Computed values

| compound | case | method | remark | segregation energy relative to a substitutional site in bulk Ru (negative = favorable segregation) [eV] |
|---|---|---|---|---|
| Hf at the (11-22)[1-100] symmetric tilt grain boundary in hcp Ru | substituting for Ru 1.2 Å from the boundary plane, one solute atom per 0.95 nm² | r²SCAN | this method missed its lab check | -0.20 |